With r²SCAN+U+rVV10, we obtain for TlMnO4H3 (space group C2, no. 5) an E_form of -1.25 eV atom⁻¹.